[r²SCAN] In2ScYN4 (No. 65): lattice constant a = 6.617 Å, lattice constant b = 9.390 Å, lattice constant c = 3.308 Å